Relaxed structures from a DFT study of these cases:
- C on O's site with added H near the interface of amorphous HfO2 on amorphous InGaZnO4
- C on O's site near the interface of amorphous HfO2 on amorphous InGaZnO4

They can include metastable forms and reference structures, such as a clean host or a free molecule. Learned potentials proposed many of the starting structures, and made any amorphous part.

A periodic cell (CGa20HHf40In20O159Zn20, net moment 1 μB), relaxed in r2SCAN:
261
Lattice="11 0 0 0 11 0 0 0 26.3517" pbc="T T T"
O 7.856 1.122 0.115
O 6.025 8.42 0.118
In 1.688 9.36 0.223
O 4.367 5.721 0.44
O 5.205 0.074 0.453
Ga 0.847 4.289 0.665
O 3.383 8.27 0.666
Zn 5.197 2.011 0.906
In 9.616 2.084 0.935
O 10.379 5.602 0.921
O 0.187 7.978 1.118
O 7.638 9.785 1.526
Zn 6.98 7.572 1.622
O 7.18 5.449 1.668
O 0.663 2.78 1.927
O 1.841 5.284 1.91
In 4.768 9.626 1.868
In 9.688 9.552 1.856
O 0.707 10.314 1.863
Zn 7.293 0.632 2.091
In 1.866 1.01 2.144
O 3.605 2.168 2.153
In 3.608 6.614 2.19
Ga 8.965 5.476 2.265
Ga 0.568 6.627 2.368
O 8.786 7.464 2.355
O 6.333 2.378 2.539
O 9.135 3.593 2.617
O 9.248 0.805 2.695
O 5.347 7.749 2.789
Zn 2.939 3.82 2.865
Zn 6.19 4.282 2.86
O 1.893 7.598 3.166
C 3.163 10.267 3.199
O 5.936 10.908 3.427
O 4.497 4.903 3.473
Zn 4.778 1.509 3.643
O 10.408 5.837 3.626
Ga 1.466 9.333 3.634
In 0.093 3.742 3.781
O 10.438 9.269 3.943
Zn 8.185 2.497 4.008
H 3.644 10.543 4.144
O 1.122 1.058 4.205
O 1.969 4.054 4.545
O 7.643 5.969 4.521
In 9.129 7.566 4.529
In 10.191 0.374 4.628
In 5.761 7.191 4.761
Ga 6.852 10.38 4.891
O 3.654 6.826 5.021
O 7.302 8.643 5.003
O 6.775 3.26 5.127
O 10.017 2.767 5.234
O 8.187 0.673 5.285
O 3.818 1.911 5.324
O 1.896 9.348 5.54
In 3.632 4.782 5.558
Ga 7.262 4.83 5.921
In 2.047 0.714 6.05
Zn 5.403 2.214 6.229
Ga 2.962 7.992 6.215
O 5.636 5.619 6.337
O 5.976 0.107 6.366
O 9.917 7.53 6.48
O 10.947 10.806 6.517
O 4.733 8.497 6.739
Zn 0.363 8.83 6.813
Ga 10.589 3.106 6.96
Ga 7.737 0.989 7.129
O 8.331 4.921 7.427
O 0.06 4.799 7.476
O 1.833 7.439 7.539
Ga 4.87 10.16 7.497
O 0.999 1.995 7.579
O 3.277 4.484 7.592
Ga 9.752 6.131 7.621
Zn 5.553 6.984 7.735
O 3.132 10.782 7.665
O 6.469 2.247 7.788
O 9.18 2.193 7.809
Zn 1.74 5.6 8.131
O 8.458 10.612 8.114
In 10.402 0.438 8.459
O 7.192 7.29 8.699
O 0.57 9.569 8.841
In 7.8 3.493 8.968
O 5.729 10.427 9.077
Zn 2.011 2.318 9.157
Ga 2.36 10.027 9.22
Ga 4.199 4.544 9.275
O 4.506 6.452 9.262
In 7.55 9.206 9.292
O 10.232 6.721 9.355
Zn 5.503 1.406 9.492
O 3.929 2.687 9.564
O 6.09 4.486 10.03
O 3.62 8.928 9.969
O 2.404 5.398 10.129
Ga 10.888 8.372 10.095
O 2.138 0.493 10.256
O 7.181 1.974 10.325
O 10.106 0.961 10.428
Ga 3.139 7.159 10.522
O 9.037 3.991 10.604
In 6.32 6.602 10.566
O 9.261 9.069 10.635
Ga 9.628 5.72 10.803
O 1.337 2.778 10.95
O 1.386 7.914 11.079
O 6.46 8.776 11.105
Ga 4.894 9.854 11.094
O 5.04 0.679 11.336
In 8.334 0.653 11.383
Zn 0.661 0.614 11.573
In 3.37 1.853 11.574
O 8.17 6.45 11.635
Zn 6.747 3.328 11.741
Ga 1.699 4.428 11.656
O 0.001 5.244 11.921
O 4.527 6.754 11.878
O 3.48 3.919 12.174
In 9.872 3.238 12.456
In 8.566 8.45 12.578
O 0.277 9.951 12.562
O 4.186 9.406 12.763
O 7.936 2.17 12.911
Ga 4.452 5.24 12.892
Ga 1.053 8.326 12.967
O 8.051 10.502 13.037
O 10.768 1.552 13.199
O 6.176 4.537 13.151
O 2.612 1.003 13.31
O 2.003 6.687 13.45
O 10.379 7.495 13.377
Zn 5.489 8.25 13.459
O 1.146 3.913 13.594
Zn 7.748 5.796 13.724
O 7.187 7.625 13.853
O 9.374 4.609 13.989
Zn 10.278 10.715 13.962
Hf 0.21 5.73 14.139
Zn 3.267 10.319 14.147
Hf 1.423 2.119 14.467
Hf 7.42 0.968 14.628
O 4.25 5.52 14.722
O 1.836 8.854 14.739
O 5.649 2.256 15.058
Hf 2.979 7.134 15.268
O 4.694 8.222 15.305
Hf 5.659 4.233 15.398
O 8.97 10.879 15.391
O 0.667 0.317 15.516
O 8.425 2.355 15.726
O 7.331 5.201 15.685
O 6.085 10.829 15.72
O 2.876 2.622 15.835
O 1.635 5.653 15.831
O 0.084 2.795 15.927
O 10.184 6.017 15.921
O 3.343 10.736 16.047
Hf 9.181 4.264 16.2
Hf 4.519 1.262 16.514
Hf 9.999 1.158 16.577
Hf 1.297 9.733 16.709
Hf 5.834 9.032 16.756
O 7.514 8.048 16.914
O 2.396 7.852 17.134
O 10.799 8.258 17.127
O 5.364 4.266 17.33
Hf 1.759 3.352 17.473
Hf 0.592 6.411 17.452
O 10.879 4.335 17.652
O 10.473 10.599 17.822
O 5.082 7.394 17.889
O 5.843 1.463 18.028
O 8.3 4.61 17.966
Hf 6.738 6.098 18.137
Hf 9.032 8.75 18.129
O 9.321 1.983 18.296
O 3.46 2.272 18.255
O 2.248 10.26 18.339
O 5.096 9.91 18.507
O 1.019 1.97 18.641
O 2.107 5.138 18.554
O 7.953 10.399 18.555
Hf 3.539 8.49 18.993
Hf 5.204 3.207 19.145
O 8.104 7.179 19.188
Hf 9.823 3.784 19.308
O 10.579 6.117 19.32
Hf 9.655 0.422 19.637
Hf 6.299 0.241 19.734
Hf 2.547 0.835 19.67
O 5.836 5.279 19.69
O 1.653 7.762 19.672
O 9.969 8.901 19.971
O 6.833 2.499 20.152
O 4.549 1.265 20.362
Hf 1.378 5.756 20.374
O 0.501 0.154 20.599
O 8.638 4.785 20.552
O 4.252 7.581 20.636
O 2.983 9.912 20.6
O 9.694 2.197 20.744
O 0.425 4.024 20.724
O 4.15 3.822 20.782
O 8.092 0.172 20.918
Hf 9.247 6.711 20.907
Hf 0.792 9.11 21.02
O 2.26 1.98 21.376
O 5.967 9.915 21.421
Hf 4.666 5.714 21.58
Hf 7.516 3.541 21.718
O 0.155 7.02 21.748
Hf 0.371 2.223 21.872
O 7.88 7.838 21.855
O 2.541 5.93 21.986
Hf 4.17 9.21 22.237
Hf 4.114 2.322 22.311
O 6.505 5.206 22.28
Hf 7.87 9.786 22.393
O 2.066 8.682 22.593
O 10.028 9.553 22.558
O 4.031 0.208 22.822
O 6.155 2.425 22.873
O 8.946 5.672 22.872
O 5.072 7.383 23.068
O 8.731 2.87 23.197
O 4.14 4.278 23.203
O 0.598 0.794 23.446
Hf 1.519 6.958 23.449
O 0.415 3.38 23.512
Hf 7.225 6.739 23.556
O 8.491 0.136 24.03
O 7.207 8.785 24.114
O 3.246 2.09 24.272
Hf 9.696 4.399 24.289
Hf 10.372 10.404 24.358
O 3.946 9.255 24.492
O 6.107 0.335 24.574
Hf 7.32 2.005 24.553
O 0.082 6.01 24.605
O 2.941 6.336 24.697
Hf 4.106 0.226 24.851
O 5.856 5.857 24.872
O 0.588 8.624 24.868
Hf 1.206 2.018 25.009
Hf 3.985 4.367 25.165
O 8.445 6.413 25.282
Hf 4.558 7.434 25.329
O 8.187 3.67 25.493
O 5.552 3.092 25.719
Hf 10.135 7.284 25.849
Hf 7.233 10.036 25.798
O 10.784 0.765 25.914
O 10.694 3.316 25.896
O 9.275 9.252 25.888
O 2.24 3.67 25.961
O 2.383 0.371 26.106
Zn 6.865 4.888 26.205

A periodic cell (CGa20HHf40In20O159Zn20, charge +5), relaxed in r2SCAN:
261
Lattice="11 0 0 0 11 0 0 0 26.3517" pbc="T T T"
In 1.818 9.376 0.048
O 7.647 1.048 0.085
O 5.917 8.457 0.134
O 5.041 0.067 0.383
Ga 0.834 4.49 0.639
O 3.35 8.02 0.724
In 9.313 2.246 0.755
O 10.307 5.916 0.881
Zn 5.254 1.971 0.971
O 0.124 8.383 1.118
Zn 6.79 7.36 1.495
O 4.259 5.003 1.583
O 7.207 5.446 1.657
In 4.537 9.556 1.722
O 1.658 5.604 1.848
In 9.499 9.659 1.806
O 7.324 9.988 1.838
In 1.957 1.141 1.953
O 1.019 3.004 1.972
O 2.278 10.105 2.055
O 6.727 2.643 2.18
Ga 8.974 5.673 2.244
O 3.796 2.035 2.346
Ga 0.469 6.947 2.319
O 8.618 7.654 2.293
Zn 7.294 0.831 2.408
O 9.335 0.77 2.49
O 9.404 3.777 2.455
Zn 2.968 3.863 2.498
In 3.442 6.738 2.465
H 7.035 9.385 2.538
Zn 5.787 4.425 2.567
O 5.373 7.761 2.804
O 1.747 7.776 3.333
Zn 7.935 3.244 3.54
O 10.364 6.042 3.593
Ga 1.357 9.548 3.689
C 5.039 10.515 3.665
In 0.25 3.986 3.751
O 10.369 9.414 3.78
O 5.844 0.484 3.881
O 1.211 0.515 3.985
Zn 4.505 2.064 4.201
O 5.181 3.844 4.307
O 2.24 4.067 4.322
In 10.089 0.548 4.529
O 7.652 6.156 4.534
In 9.147 7.688 4.55
O 4.399 9.997 4.632
O 3.737 6.713 4.661
In 5.841 7.444 4.846
O 10.528 2.617 5.144
O 7.418 8.826 5.211
O 7.764 3.444 5.346
O 8.15 0.585 5.47
In 3.811 4.806 5.515
O 1.917 9.332 5.488
O 3.826 1.355 5.898
Ga 2.925 7.835 5.906
Ga 7.312 5.092 6.013
In 1.818 0.563 6.09
O 5.668 5.821 6.347
O 10.84 10.725 6.398
Ga 7.681 2.033 6.468
O 9.946 7.504 6.492
Ga 7.579 10.118 6.466
O 4.625 8.411 6.572
Ga 4.499 10.357 6.559
Zn 0.433 8.72 6.835
Ga 10.644 3.063 6.927
O 1.892 7.194 7.25
Zn 4.293 2.541 7.376
O 0.147 4.739 7.403
O 6.069 10.741 7.392
O 3.395 4.292 7.465
O 8.372 4.981 7.544
O 0.911 1.857 7.619
O 6.308 2.508 7.617
Ga 9.87 6.073 7.616
O 3.033 10.641 7.633
O 9.132 2.223 7.701
Zn 5.324 7.074 7.839
Zn 1.883 5.434 8.043
O 8.6 10.056 8.001
In 10.258 0.333 8.333
O 7.058 7.093 8.708
O 0.634 9.411 8.771
Zn 5.899 0.946 9.012
In 7.761 3.484 9.007
Zn 1.875 2.115 9.195
Ga 2.439 9.878 9.182
O 3.869 2.553 9.341
O 4.482 6.23 9.346
O 10.236 6.685 9.372
In 7.939 8.743 9.391
Ga 4.182 4.383 9.71
O 3.714 8.749 9.878
O 2.3 5.312 10.066
Ga 0.027 8.274 10.112
O 2.136 0.311 10.25
O 7.229 1.759 10.166
O 6.123 4.339 10.196
O 10.084 0.81 10.317
Ga 3.145 7.038 10.539
O 5.011 0.349 10.629
O 9.034 3.91 10.614
In 6.323 6.489 10.625
Ga 9.659 5.634 10.814
O 9.455 8.975 10.784
O 6.518 8.757 10.937
O 1.429 2.602 10.977
O 1.495 7.855 11.124
Ga 4.884 9.607 11.101
In 8.339 0.507 11.361
In 3.509 1.604 11.367
Zn 0.631 0.528 11.495
Ga 1.722 4.287 11.591
O 8.219 6.435 11.614
Zn 6.776 3.22 11.748
O 3.733 3.895 11.702
O 0.026 5.095 11.923
O 4.537 6.713 11.908
In 9.837 3.146 12.464
O 0.402 9.923 12.612
In 8.744 8.403 12.738
O 7.961 2.078 12.838
O 4.322 9.413 12.806
Ga 4.46 5.138 12.858
Ga 1.14 8.29 13.027
O 8.151 10.444 13.088
O 10.943 1.561 13.154
O 6.189 4.472 13.161
O 2.952 1.014 13.272
O 10.5 7.401 13.397
O 1.518 3.928 13.491
O 2.051 6.664 13.517
Zn 5.56 8.193 13.531
Zn 7.769 5.719 13.657
O 7.256 7.559 13.835
O 9.428 4.556 13.963
Zn 10.521 10.755 14.036
Hf 0.301 5.605 14.122
Zn 3.328 10.271 14.208
Hf 1.645 2.11 14.363
Hf 7.634 0.916 14.697
O 4.194 5.394 14.662
O 1.903 8.837 14.794
O 5.847 2.235 15.087
Hf 2.993 7.039 15.326
O 4.716 8.085 15.298
Hf 5.66 4.199 15.381
O 9.249 10.956 15.435
O 0.911 0.319 15.549
O 7.32 5.2 15.624
O 8.661 2.381 15.72
O 3.08 2.622 15.763
O 0.356 2.867 15.787
O 6.352 10.802 15.769
O 1.674 5.497 15.898
O 10.233 5.993 15.859
O 3.768 10.58 16.07
Hf 9.116 4.329 16.186
Hf 4.632 1.283 16.477
Hf 10.275 1.293 16.662
Hf 5.697 9.112 16.741
Hf 1.156 9.622 16.733
O 7.367 8.05 16.972
O 2.274 7.778 17.149
O 10.68 8.2 17.15
Hf 1.806 3.412 17.327
O 5.37 4.343 17.332
Hf 0.523 6.355 17.448
O 10.8 4.263 17.637
O 10.442 10.575 17.835
O 4.936 7.396 17.897
O 5.838 1.496 18.048
O 8.229 4.682 17.97
Hf 6.64 6.165 18.134
Hf 8.924 8.754 18.134
O 3.427 2.329 18.231
O 2.241 10.211 18.25
O 0.998 1.835 18.267
O 9.299 1.989 18.306
O 2.029 5.144 18.57
O 5.049 9.897 18.57
O 7.891 10.408 18.598
Hf 3.453 8.471 18.962
Hf 5.154 3.251 19.108
O 8.008 7.211 19.226
Hf 9.701 3.825 19.31
O 10.502 6.095 19.323
Hf 2.45 0.848 19.529
Hf 9.544 0.436 19.617
Hf 6.22 0.246 19.731
O 5.78 5.322 19.744
O 1.582 7.77 19.706
O 9.886 8.85 20.01
O 6.757 2.583 20.162
O 4.46 1.28 20.335
Hf 1.284 5.744 20.367
O 0.416 0.173 20.543
O 8.569 4.848 20.616
O 2.864 9.941 20.564
O 9.617 2.205 20.746
O 4.039 3.866 20.719
O 0.358 3.994 20.689
O 4.183 7.621 20.669
O 7.99 0.219 20.931
Hf 9.169 6.795 20.904
Hf 0.717 9.127 21.012
O 2.15 1.98 21.254
O 5.866 9.958 21.438
Hf 4.553 5.72 21.501
Hf 7.343 3.668 21.715
Hf 0.282 2.223 21.834
O 0.076 7.032 21.779
O 7.776 7.891 21.91
O 2.455 5.947 22
Hf 4.052 9.285 22.126
Hf 3.981 2.318 22.192
O 6.327 5.323 22.4
Hf 7.776 9.878 22.41
O 1.988 8.692 22.617
O 9.905 9.626 22.607
O 3.867 0.216 22.832
O 5.998 2.448 22.832
O 8.816 5.77 22.94
O 4.024 4.29 23.121
O 8.529 2.999 23.198
O 4.936 7.571 23.205
Hf 1.434 6.962 23.43
O 0.487 0.869 23.493
O 0.254 3.44 23.49
Hf 7.139 6.856 23.555
O 8.375 0.243 24.011
O 3.09 2.203 24.189
O 7.127 8.862 24.152
Hf 9.623 4.443 24.256
Hf 10.249 10.519 24.378
O 5.962 0.292 24.461
Hf 7.145 2.011 24.494
O 10.936 6.13 24.607
Hf 3.969 0.407 24.837
O 2.865 6.343 24.817
O 3.53 9.415 24.823
O 0.426 8.751 24.89
Hf 1.078 2.152 25.032
Hf 3.944 4.292 25.028
O 5.523 5.814 25.206
Hf 4.409 7.578 25.221
O 8.257 6.516 25.339
O 5.408 2.922 25.615
O 8.165 3.585 25.58
Hf 7.011 10.129 25.789
O 2.19 3.781 25.928
Hf 9.996 7.426 25.851
O 10.633 0.908 25.979
O 10.652 3.504 25.961
O 9.051 9.4 26.028
O 2.219 0.598 26.116
Zn 6.975 4.961 26.146

A periodic cell (CGa20HHf40In20O159Zn20, charge +5), relaxed in r2SCAN:
261
Lattice="11 0 0 0 11 0 0 0 26.3517" pbc="T T T"
O 6.009 8.39 0.052
O 5.072 0.082 0.365
Ga 0.835 4.515 0.62
In 9.334 2.233 0.751
O 10.321 5.893 0.868
O 3.408 8.246 0.852
Zn 5.276 1.966 0.972
O 0.12 8.39 1.084
Zn 6.917 7.396 1.518
O 4.265 4.997 1.551
O 7.245 5.429 1.648
O 7.294 9.98 1.616
In 5.078 9.506 1.725
O 1.694 5.667 1.787
In 9.4 9.623 1.811
In 1.966 1.163 1.976
O 1.034 3.033 1.967
H 2.675 9.361 2.006
O 2.004 10.066 2.112
O 6.735 2.566 2.185
Ga 9.009 5.622 2.243
Ga 0.47 6.962 2.3
O 8.694 7.605 2.313
Zn 7.282 0.72 2.395
O 3.802 2.017 2.357
O 9.326 0.751 2.495
O 9.408 3.734 2.464
Zn 2.985 3.874 2.48
Zn 5.811 4.423 2.527
In 3.46 6.757 2.45
O 5.427 7.625 2.798
O 1.724 7.803 3.348
Zn 7.928 3.183 3.535
O 10.396 6.012 3.587
C 5.053 10.483 3.698
In 0.252 3.977 3.761
O 10.281 9.407 3.824
Ga 1.196 9.516 3.826
O 5.833 0.465 3.928
O 1.176 0.512 3.998
Zn 4.521 2.064 4.211
O 5.175 3.857 4.264
O 2.244 4.065 4.295
In 10.043 0.57 4.54
O 7.658 6.12 4.535
In 9.127 7.654 4.565
O 4.347 9.982 4.627
O 3.722 6.724 4.658
In 5.841 7.419 4.851
O 10.513 2.624 5.159
O 7.731 3.406 5.342
O 7.404 8.771 5.276
O 8.119 0.568 5.488
In 3.806 4.803 5.491
O 1.881 9.321 5.554
O 3.802 1.36 5.9
Ga 2.911 7.819 5.927
Ga 7.297 5.059 6.003
In 1.792 0.587 6.11
O 5.657 5.804 6.343
O 10.817 10.738 6.401
Ga 7.636 2.012 6.484
O 9.937 7.489 6.505
Ga 7.555 10.098 6.482
O 4.605 8.405 6.586
Ga 4.467 10.35 6.563
Ga 10.602 3.066 6.944
Zn 0.412 8.702 6.881
O 1.878 7.181 7.272
Zn 4.25 2.548 7.392
O 3.354 4.288 7.425
O 0.119 4.731 7.435
O 6.042 10.743 7.387
O 8.35 4.961 7.542
O 0.876 1.865 7.635
O 6.266 2.511 7.626
Ga 9.84 6.063 7.633
O 3.015 10.657 7.649
O 9.093 2.216 7.71
Zn 5.31 7.052 7.84
Zn 1.868 5.417 8.049
O 8.574 10.051 8.016
In 10.229 0.333 8.339
O 7.038 7.065 8.723
O 0.611 9.415 8.784
Zn 5.87 0.937 9.009
In 7.721 3.484 9.015
Zn 1.818 2.142 9.218
Ga 2.417 9.893 9.196
O 3.816 2.582 9.357
O 4.452 6.228 9.351
O 10.194 6.69 9.386
In 7.921 8.721 9.391
Ga 4.151 4.391 9.763
O 3.681 8.756 9.898
O 2.276 5.31 10.085
Ga -0.001 8.276 10.121
O 7.196 1.756 10.158
O 6.09 4.342 10.222
O 2.091 0.324 10.258
O 10.056 0.814 10.321
Ga 3.117 7.039 10.548
O 4.965 0.354 10.619
O 8.979 3.917 10.638
In 6.291 6.495 10.647
Ga 9.62 5.639 10.831
O 9.428 8.979 10.787
O 6.494 8.757 10.931
O 1.388 2.616 11.001
O 1.467 7.859 11.129
Ga 4.868 9.612 11.102
In 8.308 0.514 11.354
In 3.47 1.616 11.367
Zn 0.594 0.523 11.514
Ga 1.688 4.298 11.622
O 8.188 6.446 11.637
O 3.701 3.908 11.741
Zn 6.752 3.24 11.764
O 10.989 5.102 11.933
O 4.508 6.72 11.915
In 9.798 3.152 12.48
O 0.341 9.908 12.616
In 8.722 8.402 12.735
O 7.901 2.071 12.845
O 4.345 9.449 12.825
Ga 4.449 5.156 12.884
Ga 1.11 8.28 13.026
O 8.081 10.437 13.068
O 10.862 1.542 13.157
O 6.181 4.492 13.185
O 2.873 1.029 13.255
O 10.473 7.399 13.413
O 1.446 3.912 13.516
O 2.039 6.643 13.495
Zn 5.582 8.266 13.588
Zn 7.761 5.732 13.713
O 7.253 7.575 13.875
O 9.411 4.551 13.989
Zn 10.404 10.728 14.016
Hf 0.281 5.616 14.142
Zn 3.299 10.294 14.178
Hf 1.569 2.091 14.381
Hf 7.513 0.907 14.677
O 4.21 5.41 14.693
O 1.904 8.82 14.754
O 5.753 2.224 15.083
Hf 3.004 7.053 15.305
Hf 5.67 4.194 15.403
O 4.721 8.133 15.35
O 9.109 10.903 15.421
O 0.797 0.317 15.501
O 8.556 2.35 15.696
O 7.342 5.171 15.666
O 6.169 10.779 15.726
O 2.989 2.611 15.774
O 0.239 2.853 15.81
O 1.67 5.537 15.88
O 10.224 5.98 15.892
O 3.442 10.67 16.063
Hf 9.159 4.275 16.203
Hf 4.546 1.242 16.481
Hf 10.163 1.229 16.6
Hf 1.272 9.674 16.697
Hf 5.817 9.031 16.794
O 7.472 7.989 16.939
O 2.364 7.793 17.144
O 10.777 8.224 17.121
Hf 1.774 3.38 17.36
O 5.376 4.338 17.351
Hf 0.567 6.372 17.45
O 10.838 4.28 17.661
O 10.457 10.573 17.804
O 5.043 7.382 17.945
O 5.828 1.481 18.014
O 8.27 4.636 17.988
Hf 9.007 8.739 18.112
O 3.433 2.299 18.218
Hf 6.715 6.109 18.161
O 9.306 1.986 18.274
O 2.24 10.194 18.312
O 1.001 1.845 18.355
O 5.058 9.909 18.524
O 7.906 10.367 18.533
O 2.066 5.131 18.569
Hf 3.503 8.464 18.974
Hf 5.161 3.22 19.1
O 8.07 7.194 19.215
Hf 9.749 3.803 19.32
O 10.548 6.108 19.33
Hf 9.608 0.422 19.585
Hf 2.474 0.841 19.551
Hf 6.257 0.259 19.694
O 1.639 7.753 19.703
O 5.871 5.255 19.785
O 9.937 8.865 19.983
O 6.784 2.553 20.125
O 4.486 1.288 20.329
Hf 1.325 5.737 20.368
O 0.463 0.158 20.547
O 8.628 4.837 20.631
O 2.921 9.93 20.576
O 9.682 2.175 20.709
O 4.055 3.868 20.72
O 0.389 3.999 20.714
O 4.236 7.605 20.686
O 8.033 0.212 20.86
Hf 9.213 6.793 20.907
Hf 0.767 9.119 21.002
O 2.178 1.98 21.268
O 5.897 9.976 21.406
Hf 4.572 5.707 21.513
Hf 7.309 3.704 21.662
Hf 0.312 2.213 21.836
O 0.117 7.047 21.773
O 7.792 7.903 21.863
O 2.486 5.952 22.014
Hf 4.094 9.309 22.142
Hf 3.996 2.321 22.204
O 6.341 5.355 22.427
Hf 7.816 9.887 22.357
O 2.034 8.695 22.611
O 9.946 9.626 22.566
O 3.912 0.231 22.838
O 6.006 2.47 22.791
O 8.859 5.834 22.935
O 8.534 3.046 23.122
O 4.035 4.296 23.145
O 4.982 7.618 23.257
Hf 1.455 6.975 23.435
O 0.534 0.859 23.488
O 0.267 3.421 23.494
Hf 7.178 6.909 23.541
O 8.421 0.279 23.938
O 7.213 8.903 24.105
O 3.096 2.19 24.201
Hf 9.634 4.45 24.223
Hf 10.262 10.52 24.338
O 6.003 0.315 24.436
Hf 7.176 2.045 24.448
O 10.963 6.112 24.604
O 0.453 8.718 24.821
O 3.543 9.441 24.813
Hf 4.028 0.434 24.855
O 2.857 6.406 24.872
Hf 1.089 2.154 25.031
Hf 3.967 4.294 25.058
O 5.496 5.808 25.232
Hf 4.43 7.602 25.232
O 8.268 6.556 25.338
O 8.161 3.642 25.512
O 5.394 2.887 25.595
Hf 10.028 7.425 25.833
Hf 7.115 10.174 25.76
O 2.192 3.79 25.922
O 10.674 0.893 25.962
O 10.65 3.496 25.955
O 9.124 9.409 25.956
Zn 7.012 5.03 26.121
O 2.256 0.59 26.18
O 7.715 1.123 26.319
In 1.822 9.412 26.268
